| Crystal | Symmetry | System | Theory | Electron affinity at the semilocal level [eV] | Depth of the valence band maximum below the vacuum level in semilocal DFT [eV] |
|---|---|---|---|---|---|
| monoclinic FHMg₉O₁₁Zn₂ (001) surface | #11 | - | r²SCAN+rVV10 | 0.57 | 4.66 |
| orthorhombic As₃In₅Li₂Te₄ (010) surface | #36 | - | r²SCAN+rVV10 | 4.39 | 5.14 |
| monoclinic HgF₂·H₂O (102̄) surface | #4 | - | r²SCAN+rVV10 | 5.35 | 7.67 |
| trigonal ordered Mg₀.₈Cd₀.₂Te (101̄0) surface | #156 | - | r²SCAN+rVV10 | 3.71 | 5.84 |
| MnO(SeO4) | C2/c | (110) surface | r²SCAN+U+rVV10 | 7.61 | 8.53 |
| orthorhombic AsInSe₃ (010) surface | #36 | - | r²SCAN+rVV10 | 4.64 | 5.51 |